Simulation summary

orthorhombic Ca3Pd3Zn2 in No. 63 by r²SCAN => Ca 3d contribution to N(E_F) in states per eV per Ca atom 0.32, Pd 4d contribution to N(E_F) in states per eV per Pd atom 0.11, Zn 3d contribution to N(E_F) in states per eV per Zn atom 0.006
ScPd5Pt6 in Immm by r²SCAN => R(450 nm) 64 %, R(550 nm) 65 %, R(633 nm) 72 %, R(650 nm) 73 %
monoclinic Au7Ga3Sn in No. 12 by r²SCAN => occupation n_5d per Au atom 9.6, occupied Au 5d band center relative to the Fermi level -4.69 eV, occupation n_4s per Ga atom 1.4, occupied Ga 4s band center relative to the Fermi level -6.46 eV, occupation n_4p per Ga atom 2.2, occupied Ga 4p band center relative to the Fermi level -4.09 eV
tetragonal Sr2Ag4BiSb3 in No. 115 by r2SCAN+rVV10 => N(E_F) including spin-orbit coupling 0.25 per eV per atom
orthorhombic VPO4 in No. 62 by r2SCAN+U => Curie–Weiss temperature -50 K
Ba3AsBr2 in Immm by r2SCAN+rVV10 => C_abs/V of a small sphere in water (400–700 nm) 11 μm²/μm³, C_abs/V of a small sphere in water (700–1350 nm) 23 μm²/μm³
Y2ScRuGa3Ge2 in Amm2, 99Ru Mössbauer spectrum by r²SCAN => Ru isomer shift δ (vs. Ru metal) -0.32 mm/s, quadrupole coupling eQV_zz at the Ru site 0.20 mm/s, V_zz(Ru) 2.61 ×10²¹ V/m², η_Q(Ru) 0.83
tetragonal Ti5Ta2Co2Zn in No. 127 by r²SCAN => Ti 3d contribution to N(E_F) in states per eV per Ti atom 0.60, Ta 5d contribution to N(E_F) in states per eV per Ta atom 1.04, Co 3d contribution to N(E_F) in states per eV per Co atom 0.33, Zn 3d contribution to N(E_F) in states per eV per Zn atom 0.013